When K₂SnZn in Cmcm (temperature: 300) is calculated with r2SCAN, the r2SCAN BTE lattice thermal conductivity along c at 300 K is 0.97 W/(m·K). We ran r2SCAN on GeTeO5 in C2/c (temperature: 300, grain: 20) and found that its r2SCAN BTE lattice thermal conductivity along c at 300 K is 16.79 W/(m·K). We ran r2SCAN+rVV10 on Ga₂Se₂Si₃ in P3̄m1 (temperature: 300) and found that its r2SCAN BTE lattice thermal conductivity along c at 300 K is 1.09 W/(m·K). We ran r2SCAN on Mg2CdAs2 in I41/acd (temperature: 300) and found that its r2SCAN BTE lattice thermal conductivity along c at 300 K is 0.97 W/(m·K). We ran r2SCAN+rVV10 on HgIn₂Te₄ in P4̄2c (temperature: 300) and found that its r2SCAN BTE lattice thermal conductivity along c at 300 K is 1.31 W/(m·K). We ran r2SCAN on BeGe₂O₅ in Pnnm (temperature: 300) and found that its r2SCAN BTE lattice thermal conductivity along c at 300 K is 20.86 W/(m·K). We ran r2SCAN+rVV10 on Sb₂Zn in P2₁/c (temperature: 300) and found that its r2SCAN BTE lattice thermal conductivity along c at 300 K is 9.02 W/(m·K). When CaO₄Rh₂ in Pnma (temperature: 300) is calculated with r2SCAN, the r2SCAN BTE lattice thermal conductivity along c at 300 K is 11.14 W/(m·K). We ran r2SCAN+rVV10 on Se₂Sn₃Te in Pnma (temperature: 300) and found that its r2SCAN BTE lattice thermal conductivity along c at 300 K is 0.84 W/(m·K). We ran r2SCAN+rVV10 on As₄Ga₂GeZn in I4̄ (temperature: 300) and found that its r2SCAN BTE lattice thermal conductivity along c at 300 K is 26.21 W/(m·K). When ordered Mg₀.₃₇₅Cd₀.₆₂₅Sb in P1 (temperature: 300) is calculated with r2SCAN+rVV10, the r2SCAN BTE lattice thermal conductivity along c at 300 K is 1.50 W/(m·K). When GaN₆P₃ in P1 (temperature: 300) is calculated with r2SCAN, the r2SCAN BTE lattice thermal conductivity along c at 300 K is 53.13 W/(m·K). We ran r2SCAN on NiPt₄S₅ in P4₂/mmc (temperature: 300) and found that its r2SCAN BTE lattice thermal conductivity along c at 300 K is 13.74 W/(m·K). We ran r2SCAN on Ag₂CdGeS₄ in I4̄2m (temperature: 300) and found that its r2SCAN BTE lattice thermal conductivity along c at 300 K is 0.47 W/(m·K). When O₁₆Sn₅Zr₃ in Cmmm (temperature: 300) is calculated with r2SCAN, the r2SCAN BTE lattice thermal conductivity along c at 300 K is 36.47 W/(m·K). We ran r2SCAN+rVV10 on ordered Hg₀.₂₅Cd₀.₇₅Se in P4̄m2 (temperature: 300) and found that its r2SCAN BTE lattice thermal conductivity along c at 300 K is 0.63 W/(m·K). We ran r2SCAN on GeMgN₂ in I4̄2d (temperature: 300) and found that its r2SCAN BTE lattice thermal conductivity along c at 300 K is 70.86 W/(m·K) and its lattice thermal conductivity enhancement on isotopic purification at 300 K (r2SCAN) is 11.8 %. We ran r2SCAN on CdMg₂O₈V₂ in P2₁/c (temperature: 300) and found that its r2SCAN BTE lattice thermal conductivity along c at 300 K is 1.52 W/(m·K). When CaCo₂Ru₃Sb₆Ta₂TiV₂ in P3m1 (temperature: 300) is calculated with r2SCAN, the r2SCAN BTE lattice thermal conductivity along c at 300 K is 2.99 W/(m·K). When zinc-blende BeSe in F-43m (temperature: 300) is calculated with r2SCAN+rVV10, the r2SCAN BTE lattice thermal conductivity along c at 300 K is 105.37 W/(m·K). When NaGaSi7P2 in P21/m (temperature: 300) is calculated with r2SCAN, the r2SCAN BTE lattice thermal conductivity along c at 300 K is 2.39 W/(m·K). When P₂SnTeZn₂ in I4̄m2 (temperature: 300) is calculated with r2SCAN+rVV10, the r2SCAN BTE lattice thermal conductivity along c at 300 K is 11.17 W/(m·K) and the ΔκL/κL from natural to isotopically pure composition (r2SCAN+vdW, 300 K) is 9.3 %. We ran r2SCAN+rVV10 on MgSb2 in I4122 (temperature: 300) and found that its r2SCAN BTE lattice thermal conductivity along c at 300 K is 4.20 W/(m·K). We ran r2SCAN on AuCuTe₄W in P4̄2c (temperature: 300) and found that its r2SCAN BTE lattice thermal conductivity along c at 300 K is 2.18 W/(m·K).